DFT results

At the DFT-PBEsol level, Al3AsBi2 [P3m1] shows a formation energy of -0.02 eV per atom.
According to DFT (r2SCAN), Pd2CoNiO4 [P2/m] (remark: doubtful: it includes the strain energy of another functional's geometry) has a formation energy of -1.01 eV per atom.
According to SevenNet-0+D3(BJ) (machine-learned potential), LuScO₃ [R3̄c] has a formation energy of -3.50 eV per atom.
According to PBE+D3(BJ), Ge₃Si₈C₃ [Cm] has a formation energy of 0.41 eV per atom.
In experiments on WTe2 (Pmn21), the formation enthalpy is -38 kJ/mol (single crystal, 298.15 K, fluorine combustion calorimetry). According to WC, 1T-WTe₂ [P3̄m1] (remark: doubtful: it includes the strain energy of another functional's geometry) has a formation energy of 0.13 eV per atom.
According to DFT (LDA), Fe4CoPd [Pm] (remark: doubtful: it includes the strain energy of another functional's geometry) has a formation energy of 0.10 eV per atom.
At the DFT (r2SCAN) level, Cs2TlNiF6 [Fm-3m] (remark: doubtful: it includes the strain energy of another functional's geometry) shows a formation energy of -2.47 eV per atom.
At the PET-OMat-S (machine-learned potential) level, Cs4TiGeCl12 [R-3m] shows a formation energy of -1.83 eV per atom.
According to DFT-PBE, PbSnSr₂O₆ [Fm3̄m] has a formation energy of -1.86 eV per atom.
At the optB88-vdW level, Au4Al5Ga3 [P-43m] (remark: doubtful: it includes the strain energy of another functional's geometry) shows a formation energy of -0.37 eV per atom.
At the DFT (LDA) level, ordered TiSi₀.₅Ge₀.₅ [Pmmm] shows a formation energy of -0.55 eV per atom.
According to DFT (LDA), LaAs₃O₈ [Cm] (remark: doubtful: it includes the strain energy of another functional's geometry) has a formation energy of -1.82 eV per atom.